DFT results

crystal  symmetry  method  absorption cross section per unit volume of a small sphere in water from 400 to 700 nm [μm²/μm³]  absorption cross section per unit volume of a small sphere in water from 700 to 1350 nm [μm²/μm³]
Ga₂Au₇Ba₂  C2/m  r2SCAN meta-GGA  22  6.3
Co₂HoGe₂  I4/mmm  r2SCAN meta-GGA  17  8.4